| crystal | symmetry | theory | heat of formation [eV atom⁻¹] |
|---|---|---|---|
| TiMo3 | Fm-3m | PET-OMAD-S (machine-learned potential) | -0.12 |
| AuAgIn4 | P4/mmm | r2SCAN+SOC | -0.20 |